DFT results

crystal  case  theory  remark  reaction energy of the conversion [eV]
wurtzite-type ZnO(10-10), clean surface  reaction Zn* + SnCl4(g) → [1 Sn in Zn's place, with 2 Cl adsorbed]* + ZnCl2(g) at a top Zn atom (originally bonded to 3 O), lateral cell area of 1.34 nm²  HSE06-D3(BJ)//r2SCAN+rVV10  not checked against measurements  -1.68
bare bixbyite In2O3(111)  reaction In* + Ga(CH3)3(g) → [1 Ga in In's place]* + In(CH3)3(g) at a top In atom (originally bonded to 5 O), 1.78 nm² cell  ωB97M-V//r2SCAN+rVV10  not checked against measurements  0.61
bare (100) facet of NiO  reaction Ni* + SiCl4(g) → [1 Si in Ni's place, with 2 Cl adsorbed]* + NiCl2(g) at a top Ni atom (originally bonded to 5 O), lateral cell area of 1.38 nm²  r2SCAN+rVV10  not checked against measurements  -0.43
uncovered monoclinic ZrO2 (-111)  reaction Zr* + TaCl5(g) → [1 Ta in Zr's place, with 1 Cl adsorbed]* + ZrCl4(g) at a top Zr atom (originally bonded to 6 O), lateral cell area of 1.33 nm²  rev-vdW-DF2//r2SCAN+rVV10  not checked against measurements  -1.13
Ga2O3(010) (β phase, bare surface)  reaction Ga* + ZrCl4(g) → [1 Zr in Ga's place, with 1 Cl adsorbed]* + GaCl3(g) at a top Ga atom (originally bonded to 3 O), lateral cell area of 1.37 nm²  rev-vdW-DF2//r2SCAN+rVV10  not checked against measurements; the surface is metastable, as it has a lower form  -2.21
uncovered monoclinic HfO2 (-111)  reaction Hf* + 2 Al(C2H5)3(g) → [2 Al in Hf's place, with 2 C2H5 adsorbed]* + Hf(C2H5)4(g) at a top Hf atom (originally bonded to 6 O), lateral cell area of 1.31 nm²  HSE06-D3(BJ)//r2SCAN+rVV10  not checked against measurements; a state may be metastable  -0.93